Calculated properties

## gas-phase electron-impact dissociative ionization e + FeH2(CO)4 → FeH(CO)4⁺ + H + 2e
r2SCAN-D4//ωB97X-D3(BJ) results
remark: not checked against measurements
0 K thermochemical threshold energy: 11.18 eV

## clean Cu(111), surface Cu atom (bonded to 9 Cu, and to O of the adsorbate; 0.1 Å above the adsorbate-free surface's top heavy atom; one of 2 alike) beside intact adsorbed HCHO, surface coverage 1.14 nm⁻²
RPBE ΔSCF on r2SCAN+rVV10 geometries results
binding energy Eb of the copper 2p3/2 level with respect to the Fermi energy after calibration to one experimental line: 932.43 eV
copper 2p3/2 core-electron binding energy shift (ΔCEBE) from the same level in the substrate: -0.38 eV

## H interstitial in low-density amorphous InGaZnO4 (5.24 g/cm³), 168-atom cell, configuration 3, Fermi energy at the conduction band edge, ½H2 reference
r²SCAN results
remark: a learned potential made the glass; the activation energy is too high, to judge by measurements
ΔEf(min) + ΔEm(long-range) for charge state +1: -0.19 eV

## clean Ru(0001), reaction Ru(chd)(CO)3 → Ru(chd)(CO)3* (between the inhibitors; Ru(chd)(CO)3 = tricarbonyl(1,3-cyclohexadiene)ruthenium) at a full inhibitor layer of (dimethylamino)trimethylsilane (bound by SiMe3(NMe2) → SiC5H14N* + ½ H2; 1.9 per nm²), 1.57 nm² supercell, gas pressure 10 Pa
transition-state theory on rev-vdW-DF2//r2SCAN+rVV10 results
remark: not checked against measurements; from a constrained structure, not a true saddle; the inhibitors move aside, over an unknown barrier; the top may be a constrained point on the way into the layer; with estimated vibrations
common logarithm of the forward reaction rate coefficient (per second, from the adsorbed state) at 250 °C: 11.1

## clean W(100), one impact of a neutral 25 eV He atom, perpendicular impact on a slab at 0 K, lateral offsets of 1.46 and 1.59 Å from two uppermost W atoms, depth positive below the highest host atom and negative above
r2SCAN molecular dynamics results
remark: one trajectory, not a mean
projectile depth in the 97.1 fs snapshot: -3.68 angstrom

## amorphous multicomponent oxide with In, Ga and Zn cations in a mole ratio of 4:2:3, Zn atom (bonded to 4 O; 3.28 Å from the defect) at an O vacancy holding two H (charge 0; as two H on metals; the missing O was bonded to 3 In and 1 Zn; nearest metals Zn at 2.1 Å, In at 2.2 Å, In at 2.3 Å, In at 2.5 Å and Zn at 3.1 Å)
r²SCAN results
remark: such values missed their lab check; a learned potential made the glass
⁶⁷Zn quadrupolar coupling constant C_Q: 15.5 MHz
EFG tensor asymmetry: 0.60

## trigonal yttrium oxyfluoride, Ta at the Y position
DD-RSH-CAM results
remark: spin-orbit coupling matters here, and is left out; less sure for a partly filled d or f shell; the host's gap may be too wide
(1+/2+) charge transition level above the VBM: 5.78 eV
(1+/2+) charge transition level below the CBM: 2.75 eV
(0/1+) charge transition level above the VBM: 6.22 eV
(0/1+) charge transition level below the CBM: 2.30 eV

## the aqueous conversion of [Zn(SO4)(H2O)5] (octahedral, singlet, ligand bound by 1 sulfuryl O) to [Zn(SO4)(H2O)4] (trigonal bipyramidal, singlet, ligand bound by 1 sulfuryl O), balanced by liquid water; ligand, in any protonation state: sulfate
LC-ωPBE-D3(BJ)/SMD//B3LYP-D4 with no outer waters results
remark: not checked against measurements
standard Gibbs free energy change at 25 °C: 3.0 kJ/mol

## amorphous indium gallium oxide with an atomic In:Ga ratio of 1:5, O atom (bonded to 2 In and 1 Ga; 3.17 Å from the defect) at interstitial H (charge -1; as H on metal; nearest metals Ga at 1.7 Å, In at 2.3 Å, Ga at 2.5 Å, In at 2.8 Å and In at 3.1 Å)
r²SCAN results
remark: such values missed their lab check; a learned potential made the glass; usually not the lowest form at this charge
¹⁷O quadrupole coupling constant (C_Q): 5.84 MHz
EFG tensor asymmetry: 0.55

## amorphous multicomponent oxide with In, Ga and Zn cations in a mole ratio of 3:1:2, Ga atom (with a share of the trapped electrons; neighbours O at 1.85, 1.88 and 1.91 Å; nearest metal Zn at 2.72 Å; 1.71 Å from the defect) at an O vacancy (charge 0; the missing O was bonded to 1 In, 1 Ga and 2 Zn; nearest metals Ga at 1.7 Å, Zn at 1.8 Å, Zn at 1.9 Å, In at 2.6 Å and Ga at 3.3 Å)
r²SCAN results
remark: a learned potential made the glass
Δns in the atomic sphere relative to the same atom without the defect: 0.07

## gaseous MgCl(NEt2), name: chloro(diethylamido)magnesium
ωB97X-D3(BJ) results
r(Mg-Cl): 2.186 angstrom
r(Mg-N): 1.890 angstrom
bond angle ∠(Cl–Mg–N): 180 °

## t-phase HfO2 (space group P42/nmc) with 12.5 cation% Y and 12.5 cation% Ta, fully relaxed, single Hf24Y4Ta4O64 SQS
GGA-PBEsol results
remark: not checked against measurements
minimum pseudocubic lattice parameter: 5.081 angstrom
middle pseudocubic lattice parameter: 5.093 angstrom
longest cell edge in the pseudocubic setting: 5.156 angstrom

## adsorbed AsH3 on bare Ir(111), associative (non-dissociative) adsorption at 0.98 nm⁻²
RPBE results
remark: at best metastable, as a reacted form is lower in r2SCAN+rVV10
length of the shortest adsorbate-to-surface As-Ir bond: 2.41 angstrom

## gaseous BFCl2, name: dichlorofluoroborane
r2SCAN-D4//ωB97X-D3(BJ) results
remark: not checked against measurements
EA (adiabatic): 0.34 eV
anion VDE: 1.83 eV

## aqueous species PdCl2(OH)(H2O)⁻, four-coordinate square planar, total spin 0
B3LYP-D4/C-PCM with no outer waters results
O–H distance for the bond involving the most positive hydrogen atom: 0.973 angstrom
ZPE correction: 105.7 kJ/mol
coordination number of palladium: 4

## a Si vacancy with added 2 H near the interface of SiO2 on the polar faces of 4H-SiC, 3.2 Å into the 4H-SiC from interface 1, the Si face, (0001), of 4H-SiC against SiO2
HSE results
remark: one site in one model; not checked against measurements
energy released on binding 2 free H atoms at constant charge -1: 8.41 eV
energy released on binding 2 free H atoms at constant charge -2: 8.49 eV
binding energy (positive if bound) relative to 2 free H atoms (Fermi level at the CBM of 4H-SiC): 8.11 eV

## α-quartz silica, Os at the Si position, charge +1, spin 1/2, about C2 symmetry, nucleus: Os with 4 O at 1.80 to 1.83 Å, part of the defect and with the most spin
PBEsol on HSE06 geometries results
remark: transition-metal guests' couplings missed their lab check; the orbital term is left out, and may be large; the isotropic part lacks core polarization
¹⁸⁹Os anisotropic hyperfine parameter b (A∥ = a + 2b): -73.3 MHz

## P–Fe pair (neutral atoms, isolated), lowest state identified, atoms colliding head-on, vs. initial relative kinetic energy
scalar-relativistic MP2 results
remark: not checked against measurements; far from CCSD(T), as second order isn't enough
distance of closest approach r0 at E = 10 eV: 1.316 angstrom
distance of closest approach r0 at E = 30 eV: 1.109 angstrom

## amorphous indium zinc oxide with an atomic In:Zn ratio of 1:1, metal atom (of those within 4 Å) whose 1s level changes most at interstitial H (charge +1)
LAK ΔSCF on r2SCAN geometries results
remark: not checked against measurements; a learned potential made the glass; without the cell's charged background, about 0.2 eV higher per unit of positive charge; some sites aren't minima in HSE06; some sites include a lasting rearrangement of the glass
mean Zn 2p core-level binding-energy shift over 7 Zn sites (relative to the Zn mean in the defect-free film): 0.17 eV
lower end of the range of Zn 2p binding-energy shifts ΔEb at 7 Zn sites (zero at the Zn mean of the film without defects): -0.20 eV
XPS binding-energy shift of Zn 2p from the zinc average in the defect-free film (highest value among 7 sites where the probed atom is Zn): 0.55 eV

## gas-phase reaction PCl4 → PCl3 + Cl
a collision-limit estimate on PBE0-D3(BJ) results
remark: not checked against measurements
log10 of the upper limit to the high-pressure-limit rate constant (s⁻¹) at 200 °C: 3.7
log10 of the upper limit to the high-pressure-limit rate constant (s⁻¹) at 300 °C: 5.8
log10 of the upper limit to the high-pressure-limit rate constant (s⁻¹) at 400 °C: 7.3

## Ru2CaP2 (I4/mmm), cell and coordinates from the r²SCAN meta-GGA
LAK results
ρλ along the a axis at constant λ: 21.5 ×10⁻¹⁶ Ω m²
resistivity–mean free path product for transport along c, constant-λ approximation: 14.7 ×10⁻¹⁶ Ω m²
ratio λ/⟨σ⟩ of mean free path to direction-averaged conductivity (constant λ): 18.7 ×10⁻¹⁶ Ω m²

## Ge-Si bond-breaking step in wet etching of SiGe (modeled by the GeH(OH)2-SiH3 cluster) by liquid water, microsolvated by 3 additional waters, in pure water, direct adduct-free channel
ωB97M-V/SMD//B3LYP-D4 results
remark: this method missed its lab check; the change with temperature is unreliable; ωB97M-V's barriers for Ge and SiGe are far above those from measured etch rates
Gibbs free energy barrier at 80 °C (largest rise from the reactants or any preceding minimum): 174.8 kJ/mol
log10 of the Eyring rate constant per bond (s⁻¹) in pure water at 80 °C: -13.0
Gibbs free energy barrier at 160 °C (largest rise from the reactants or any preceding minimum): 189.1 kJ/mol
log10 of the Eyring rate constant per bond (s⁻¹) in pure water at 160 °C: -9.8

## unsupported 8-cation-layer HfO2 (010) slab cleaved from the antipolar Pbca phase, indices based on a 10.0 × 5.2 × 5.0 Å unit cell, bare surfaces
one-shot HSE06 on r2SCAN+rVV10 orbitals and geometries results
remark: this method missed its lab check; the k-mesh can miss a band edge
E_vac − E_VBM(bulk) averaged over both surfaces: 10.06 eV

## beta-gallium oxide (C2/m), Ga vacancy, gallium site having 4 oxygen neighbours, mean distance 1.84 Å, excess of spin-up over spin-down worth 2 μB at charge +1 and 1 μB at charge 0
HSE results
remark: the same atoms are lower as another defect; one charge is never the lowest (negative U); from an extrapolated curve; such barriers missed their lab check, and real ones can be far lower
classical electron capture barrier at charge +1 from the configuration coordinate diagram: 0.28 eV

## wurtzite gallium nitride (P63mc), F at the N position, ground-state structure at each charge state q
HSE results
remark: not checked against measurements
defect relaxation volume for q = 0: 5.8 Å3
dE_f/dε for biaxial strain in the (001) plane, tension positive, q = 0: -51 meV/%
rate of change of the formation energy with uniaxial-stress tensile strain along [100], q = 0, lowest value over orientations: -71 meV/%
dE_f/dε for uniaxial stress ∥ [100] (ε > 0 in tension, q = 0, max. over orientations): 65 meV/%

## amorphous SiCN:H dielectric whose H atomic fraction is 39% (represented by Si36N22C28H54), reaction Si-C + CH3OH → Si-OCH3 + H-C of one molecule with one Si-C bond, scission of a representative 1.9 Å bond, with 1 N and 3 C around the attacked silicon and 1 H and 3 Si around the leaving carbon, whose other bonds lie 104°, 110° and 121° from it
r2SCAN on r2SCAN+rVV10 geometries results
remark: not checked against measurements; the glass is a bond-switching model
relative energy ΔE of the reactant complex (free gas + empty glass = 0): -0.21 eV

## amorphous SiOₓ with x = 1.75 (modelled as Si40O70), reaction Si-Si + HF → Si-F + H-Si of one molecule with one Si-Si bond, at one 2.37 Å bond picked for a low transition state, with the attacked Si bonded to 3 O and 1 Si, and the leaving Si to 3 O and 1 Si at angles of 107°, 110° and 112° to the bond, at the transition state
r2SCAN+rVV10 results
remark: the glass is a bond-switching model; other bonds change too; the highest of 2 saddles; a higher saddle may lie on the way
imaginary frequency ν‡ with the rest of the glass network frozen: 796 cm⁻¹
interatomic distance between the attacked and leaving silicon atoms: 2.78 angstrom
Si–F distance (attacked atom to the molecule's F): 2.74 angstrom
F(molecule)–H(transferred) distance: 1.37 angstrom
distance between the leaving Si and the transferred H: 1.70 angstrom

## H3PO4-aided reaction of Si(NHSiH3)2(OH)-NHSiH3 (SiN cluster model) with liquid water to break the Si-N bond, 1 M etchant, 3 more waters treated explicitly, associative channel
ωB97M-V/SMD//B3LYP-D4 results
remark: this method missed its lab check
electronic energy change on forming the reactant complex from the isolated reactants: -38.7 kJ/mol
electronic energy of TS1 (Si–O bond formation) relative to the isolated reactants: -34.6 kJ/mol
first-intermediate (adduct) electronic energy relative to the free reactants: -69.8 kJ/mol
electronic energy of the second transition state (hydrogen transfer) with respect to the isolated reactants: -53.7 kJ/mol
ΔEel(separated reactants → adduct IM2): -77.6 kJ/mol
electronic energy of transition state 3, where the silicon–oxygen bond forms, relative to infinitely separated reactants: -36.9 kJ/mol

## substrate-free Hf0.5Zr0.5O2 film with a thickness of 3 cation layers, cut parallel to the (111) plane of the polar Pca21 crystal, 1 × (F⁻ adsorbate on the positive side, substitutional F at an O site on the negative side) per 45 Å² cell, Hf and Zr occupying alternate planes, polar along c
r2SCAN+rVV10 results
remark: not checked against measurements
γ_surf (mean of both faces, relative to the crystal and free HF and H2O at 0 K): 1.06 J/m²
E − E_ref (ref.: bulk monoclinic P21/c with isolated HF and H2O at 0 K): 537.6 meV per cation
ΔE_bulk of the parent phase relative to the m-phase (P21/c): 38.7 meV per cation
energy change relative to the clean slab per surface charge pair added, with HF uptake and H2O release (negative if favourable): -3.039 eV
vacuum level step across the film (positive-polarization side minus negative-polarization side): 0.38 eV
ionisation energy minus that of the adsorbate-free film (taken from the bulk valence band edge, mean of both sides): 0.12 eV

## TiN (100), bare, reaction Ru(chd)(CO)3 → C9H7O3Ru* + H* (by C-H scission, on the surface's metal atoms; Ru(chd)(CO)3 = tricarbonyl(1,3-cyclohexadiene)ruthenium) at a full inhibitor layer of butanal (bound by butanal → C4H7O* + ½ H2; 5.6 per nm²), less one molecule per cell,, 1.78 nm² supercell, gas pressure 10 Pa
transition-state theory on rev-vdW-DF2//r2SCAN+rVV10 results
remark: not checked against measurements; a product has no bond to the surface, and might desorb; its electronic state is in doubt; with estimated vibrations
base-10 logarithm of the reverse rate coefficient in s⁻¹ at 250 °C: 10.4

## Si(001) with an overlayer of SiO2 (model 3), model's 87 Si atoms bonded to four Si in the Si in a stack
PBEsol on HSE06 geometries results
remark: atoms' shifts narrowly missed their lab check; one small model of the interface; the frozen core made Si's shifts 12% too large in test molecules
average initial-state Si 2p core-level binding energy shift with respect to the mean line position within the silicon: -0.04 eV
lowest value of the initial-state Si 2p core-level shift (CLS) with the mean line inside the Si taken as zero: -0.48 eV
initial-state Si 2p binding energy shift (maximum value, zero at the mean line inside the Si): 0.20 eV

## amorphous multicomponent oxide with In, Ga and Zn cations in a mole ratio of 1:3:2, O atom (neighbours Zn at 1.94 Å (which has 4 O), In at 2.07 Å (5 O), Zn at 2.07 Å (5 O), In at 2.12 Å (5 O); 2.98 Å from the defect) at an O vacancy (charge +1; the missing O was bonded to 1 In and 2 Zn; nearest metals In at 2.0 Å, Zn at 2.0 Å, Zn at 2.5 Å, In at 3.4 Å and In at 3.4 Å)
r²SCAN results
remark: a learned potential made the glass; this form is never the stable one in HSE06
Ns↑ − Ns↓ in the atom's PAW sphere: 0.006 electrons
p-orbital spin population in the atom's PAW sphere: 0.052 electrons